Computed values

TaV$_{2}$W$_{2}$Mo (Amm2, orthorhombic), on the lattice of TaNb2W2Mo by r²SCAN → bulk resistivity at room temperature 20.7 μΩ-cm
ordered CdSnP$_{1.5}$Sb$_{0.5}$ (C2, monoclinic), +4.5% biaxial strain in the (010) plane, other dimensions held by PET-OMat-S (machine-learned potential) → lowest optical phonon frequency at Γ (imaginary shown as negative) 49.90 cm-1
BiOI (C2/m) by r2SCAN+D4 → calculated E$_{g}$^dir 1.771 eV; vs measured: BiOI (P4/nmm): smallest direct gap = 1.94 eV (298 K, optical absorption)
ordered HgS$_{0.5}$Se$_{0.5}$ (I4$_{1}$/amd, tetragonal), at 2 GPa by HSE → lowest optical phonon frequency at Γ (imaginary shown as negative) 37.65 cm-1
LiRh$_{2}$NiC (P4/mmm, tetragonal) by r²SCAN → lowest optical phonon frequency at Γ (imaginary shown as negative) -88.45 cm-1
ThCdNAs (R-3m), +0.75% uniaxial strain along [11-20] by revPBE0+SOC → cell volume per atom 21.1 Å^3/atom
GaAlBAs$_{3}$ (Imm2, orthorhombic) by LDA → lowest optical phonon frequency at Γ (imaginary shown as negative) 79.77 cm-1
MnCdCl$_{2}$ (C2/m, monoclinic) by WC → cell volume per atom 21.5 Å^3/atom
AgCr$_{2}$BiBr$_{8}$ (I422, tetragonal) by r²SCAN (remark: not the ground state) → enthalpy of formation -0.87 eV atom⁻¹
Cd2SeTe (R3m) by mBEEF → enthalpy of formation -0.60 eV atom⁻¹
ThOsH$_{6}$ (R$\bar{3}$m, rhombohedral), +3% biaxial strain in the (10-10) plane, other dimensions held by MS-B86bl → ΔE vs. the undeformed cell 10.39 meV per atom, mean in-plane stress (negative in compression) 6.465 GPa
Ba2Sc2Ag2SeS5 (Cm) by MACE-MPA-0 (machine-learned potential) → lowest optical phonon frequency at Γ (imaginary shown as negative) 16.84 cm-1